r²SCAN+rVV10 predicts that cubic SnCaCs2Br6 [No. 225] has a density of states effective mass for electrons of 1.3 m_0, a 300 K effective density of conduction-band states NC of 3.6e+19 per cm³, a ΔE to next CB of 0.44 eV, a hole eff. mass of 1.4 m_0, a valence-band density-of-states effective mass of 3.8 m_0 and an effective density of states in the valence band at 300 K of 1.9e+20 per cm³. r2SCAN meta-GGA predicts that KTi2V3O12 [R-3c] has a density of states effective mass for electrons of 6.8 m_0, a 300 K effective density of conduction-band states NC of 4.4e+20 per cm³, a ΔE to next CB of 0.00 eV, a hole eff. mass of 2.4 m_0, a valence-band density-of-states effective mass of 2.4 m_0 and an effective density of states in the valence band at 300 K of 9.2e+19 per cm³. r2SCAN meta-GGA gives tetragonal CuNa2CsO2 [No. 139] a density of states effective mass for electrons of 1.0 m_0, a 300 K effective density of conduction-band states NC of 2.7e+19 per cm³, a ΔE to next CB of 0.80 eV, a hole eff. mass of 3.5 m_0, a valence-band density-of-states effective mass of 13 m_0 and an effective density of states in the valence band at 300 K of 1.2e+21 per cm³. r2SCAN meta-GGA predicts that orthorhombic BaK5H7 [No. 63] has a density of states effective mass for electrons of 0.84 m_0, a 300 K effective density of conduction-band states NC of 1.9e+19 per cm³, a ΔE to next CB of 0.00 eV, a hole eff. mass of 4.6 m_0, a valence-band density-of-states effective mass of 8.1 m_0 and an effective density of states in the valence band at 300 K of 5.8e+20 per cm³. r²SCAN+U predicts that monoclinic RuMnLaSrO6 [No. 7] has a density of states effective mass for electrons of 1.6 m_0, a 300 K effective density of conduction-band states NC of 5.2e+19 per cm³, a ΔE to next CB (same spin) of 0.00 eV, a spin splitting between the conduction band edges of 1.99 eV, a hole eff. mass of 0.90 m_0 and a valence-band density-of-states effective mass of 1.5 m_0. r²SCAN+rVV10 gives C9H5BrO2 [P21] a density of states effective mass for electrons of 5.6 m_0, a 300 K effective density of conduction-band states NC of 3.3e+20 per cm³, a ΔE to next CB of 0.00 eV, a hole eff. mass of 22 m_0, a valence-band density-of-states effective mass of 15 m_0 and an effective density of states in the valence band at 300 K of 1.4e+21 per cm³. r²SCAN+rVV10 gives orthorhombic BSF [No. 38] a density of states effective mass for electrons of 1.8 m_0, a 300 K effective density of conduction-band states NC of 6.1e+19 per cm³, a ΔE to next CB of 2.47 eV, a hole eff. mass of 0.86 m_0, a valence-band density-of-states effective mass of 1.2 m_0 and an effective density of states in the valence band at 300 K of 3.2e+19 per cm³. r²SCAN+U gives monoclinic RuCrAcO6 [No. 5] a density of states effective mass for electrons of 7.5 m_0, a 300 K effective density of conduction-band states NC of 5.2e+20 per cm³, a ΔE to next CB (same spin) of 0.47 eV, a hole eff. mass of 2.4 m_0, a valence-band density-of-states effective mass of 2.3 m_0 and an effective density of states in the valence band at 300 K of 8.6e+19 per cm³.